Nb2V2Pt (space group P2/m), 1/1 SL
functional: r2SCAN
V–neighbour distance averaged over the 14 closest atoms: 2.896 Å
Nb–neighbour distance averaged over the 14 closest atoms: 2.905 Å